DFT results

clean (0001) face of Al2O3 in the alpha phase, surface Al atom (bonded to 3 O, and to Cl of the adsorbate; 0.5 Å above the adsorbate-free surface's top heavy atom) beside reacted SiH3Cl (split into SiH3 (on O) and Cl (on Al)), areal coverage of 0.73 per square nanometer by PBEsol ΔSCF on r2SCAN+rVV10 geometries (remark: its lab check passed, but had no case like this; its calibration, in a metal, may not carry over; other products may be lower) -> E_B(Al 2p3/2) (adsorbate-free surface E_vac = 0, calibrated to one experimental line) 77.74 eV